Computed values

chalcopyrite GeP<sub>2</sub>Zn
functional: r2SCAN meta-GGA
stiffness coefficient c<sub>11</sub>: 136 GPa
stiffness coefficient c<sub>12</sub>: 57.8 GPa
stiffness coefficient c<sub>13</sub>: 59.9 GPa
stiffness coefficient c<sub>33</sub>: 136 GPa
stiffness coefficient c<sub>44</sub>: 71.2 GPa
stiffness coefficient c<sub>66</sub>: 70.1 GPa

IrO<sub>2</sub> (#136), Ir 4f core-level photoemission, reference: iridium, in space group 225
functional: r2SCAN meta-GGA
binding energy relative to the Fermi level: 61.61 eV
XPS chemical shift: 0.81 eV
initial-state BE shift: 0.59 eV
final-state contribution to the core-level shift: 0.22 eV

defect chalcopyrite HgAl2Se4 (I-4), electrons
functional: r²SCAN + spin-orbit coupling
peak thermoelectric power factor per relaxation time at room temperature for a thermopower magnitude of 100 μV/K or more: 1.9 ×10¹⁰ W/(m K² s)
peak thermoelectric power factor per relaxation time at 600 K for a thermopower magnitude of 100 μV/K or more: 5.2 ×10¹⁰ W/(m K² s)
peak thermoelectric power factor per relaxation time at 900 K for a thermopower magnitude of 100 μV/K or more: 18 ×10¹⁰ W/(m K² s)

Y3SbO3 (C2/m)
functional: r²SCAN + spin-orbit coupling
remark: The undoped crystal's own electrons and holes change the coefficient by 10 μV/K or more up to 10¹⁸ per cm³ at 600 K and up to 10¹⁹ at 900 K, and the second set's often at heavier doping and lower temperature too. Those values hang on the gap, and on giving electrons and holes the same relaxation time. r2SCAN usually makes a gap too narrow. HSE06 gives these bands a gap of 0.95 eV
intrinsic Seebeck coefficient at 600 K: 547 μV/K
intrinsic Seebeck coefficient at 900 K: 397 μV/K

BaLa<sub>2</sub>S<sub>4</sub> (#122)
functional: r²SCAN+rVV10
one-dimensional rms displacement of Ba atoms at 298 K: 0.087 angstrom
one-dimensional rms displacement of La atoms at 298 K: 0.088 angstrom
one-dimensional rms displacement of S atoms at 298 K: 0.094 angstrom

anti-Th3P4-type La<sub>4</sub>Sb<sub>3</sub>
functional: r2SCAN meta-GGA
dimensionless electron–phonon coupling (EPC) strength λ: 0.69
relative contribution of the three lowest phonon branches to λ: 11 %
superconducting transition temperature: 2.6 K
anisotropic T<sub>c</sub>: 2.6 K
McMillan superconducting critical temperature: 2.8 K
T<sub>c</sub>^AD: 2.9 K
experiment: superconducting temperature = 0.25 K (anti-Th3P4 type)

Ba<sub>2</sub>EuNbO<sub>6</sub> (#15)
functional: r2SCAN meta-GGA
one-dimensional rms displacement of Ba atoms at 298 K: 0.095 angstrom
one-dimensional rms displacement of Eu atoms at 298 K: 0.066 angstrom
one-dimensional rms displacement of Nb atoms at 298 K: 0.061 angstrom
one-dimensional rms displacement of O atoms at 298 K: 0.115 angstrom

AgAuBaS<sub>2</sub> (#67)
functional: r2SCAN meta-GGA
mean Ag on-site force constant: 30 N/m
mean Ba on-site force constant: 50 N/m
mean Au on-site force constant: 112 N/m
mean S on-site force constant: 94 N/m

Mg3In2Se6 (R3)
functional: r²SCAN + spin-orbit coupling
intrinsic Seebeck coefficient at 900 K: -664 μV/K

ordered InAs<sub>0.5</sub>P<sub>0.5</sub> (#115)
functional: r²SCAN+rVV10
vibrational Helmholtz energy A<sub>vib</sub> at 50 K: 32 meV/atom
vibrational Helmholtz energy A<sub>vib</sub> at 100 K: 27 meV/atom
vibrational Helmholtz energy A<sub>vib</sub> at 200 K: 6 meV/atom
vibrational Helmholtz energy A<sub>vib</sub> at 298 K: -25 meV/atom
vibrational Helmholtz energy A<sub>vib</sub> at 600 K: -164 meV/atom
vibrational Helmholtz energy A<sub>vib</sub> at 1000 K: -406 meV/atom

Ag<sub>3</sub>F<sub>7</sub>Pt (#8)
functional: r2SCAN meta-GGA
highest polar longitudinal optical phonon frequency: 588 cm⁻¹

Pt<sub>3</sub>Y<sub>7</sub> (#186)
functional: r2SCAN meta-GGA
shortest Y–Pt distance: 2.85 angstrom

CaIr<sub>2</sub>P<sub>2</sub> (#154), at 300 K
functional: r2SCAN meta-GGA
lattice thermal conductivity (κ<sub>l</sub>) along [100]: 4.0 W/m-K
κ<sub>lat</sub> (b axis): 4.0 W/m-K
κ<sub>ph</sub> ∥ c: 6.6 W/m-K

Ca<sub>3</sub>O<sub>6</sub>U (#148)
functional: r2SCAN meta-GGA
highest polar longitudinal optical phonon frequency: 679 cm⁻¹

BiInSe<sub>2</sub> (#160), at 300 K
functional: r²SCAN+rVV10
median velocity of phonons carrying heat along the best-conducting direction: 1.0 km/s
median lifetime of heat-carrying phonons along the direction of highest thermal conductivity: 8.6 ps

KIO2F2 (Pca21)
functional: r2SCAN meta-GGA
remark: signs depend on the cell's orientation
Pockels tensor component r<sub>33</sub>: 6.93 pm/V
Pockels tensor component r<sub>42</sub>: 1.70 pm/V
Pockels tensor component r<sub>13</sub>: 0.88 pm/V
Pockels tensor component r<sub>23</sub>: 0.58 pm/V
Pockels tensor component r<sub>51</sub>: 0.36 pm/V